LaH2I (R-3m) by HSE06 => computed band gap 3.02 eV
rhombohedral Sc4HfZr3N8 (R-3m) by HSE06 => computed band gap 0.00 eV